Computed values

Within DFT-LDA, ordered Ti$_{0.75}$Hf$_{0.25}$C (Cmmm, orthorhombic) is found to have a DOS within ~0.2 eV of E$_{F}$ of 0.154 states/eV per atom.

Au$_{3}$Nb (Pmmn, orthorhombic) was studied in r2SCAN meta-GGA, where its DOS within ~0.2 eV of E$_{F}$ equals 0.354 states/eV per atom, its Hill shear modulus equals 60.04 GPa, its Young's modulus (Voigt–Reuss–Hill average) equals 162.3 GPa, its Poisson's ratio (Hill) equals 0.351, its polycrystalline longitudinal sound velocity equals 4.003 km s⁻¹ and its speed of sound (shear waves, polycrystal) equals 1.917 km s⁻¹.

Within GGA-PBEsol, AlGaO$_{3}$ (P2/m, monoclinic) is found to have a CBM effective mass of 0.40 m_0.

HfSrSe$_{3}$ (I4/mcm, tetragonal) was studied in r2SCAN meta-GGA, where its CBM effective mass equals 0.34 m_0.

Pd$_{6}$Si (P4/mmm, tetragonal) (lattice parameters set to Au$_{6}$Si values) was studied in r2SCAN meta-GGA, where its C$_{33}$ equals 105.3 GPa, its C$_{44}$ equals 18.41 GPa, its Poisson's ratio (Hill) equals 0.335, its polycrystalline longitudinal sound velocity equals 3.307 km s⁻¹, its speed of sound (shear waves, polycrystal) equals 1.646 km s⁻¹ and its Debye characteristic temperature from elastic data equals 211.2 K.

Within HISS, Ni$_{4}$VHf (Pmmn, orthorhombic) is found to have a calculated band-gap energy of 0.0 eV.

AuCu$_{7}$ (P-6m2, hexagonal) was studied in GFN1-xTB (tight binding), where its V/N equals 15 A^3/atom.

Within HSE06 hybrid DFT, PbSnTeSe (Pmm2) (-1.5% uniaxial strain along [100]) is found to have a calculated minimum direct band gap of 0.262 eV, an E(ε) − E(0) of 1.120 meV per atom and a uniaxial tensile stress (negative in compression) of -0.754 GPa.

orthorhombic CuSrO$_{2}$ was studied in r²SCAN+rVV10, where its net spin moment equals 0.2 Bohr magnetons per atom.

Within MACE-MPA-0 (machine-learned potential), UBa$_{2}$P$_{2}$O$_{10}$ (C2/m, monoclinic) is found to have a formation energy of -3.0 eV atom⁻¹.

C$_{4}$H$_{12}$Ge (Pnma, orthorhombic) was studied in HISS, where its calculated minimum direct band gap equals 7.549 eV and its hole effective mass m$_{h}$* harmonically averaged over directions equals 2.309 m_0.

CaCdCu4O6 (Pmm2) was studied in PBEsol+DMFT, where its maximum long-time d-shell magnetic moment in the paramagnetic phase equals 0.834 Bohr magnetons and its max. instantaneous d moment equals 0.936 Bohr magnetons.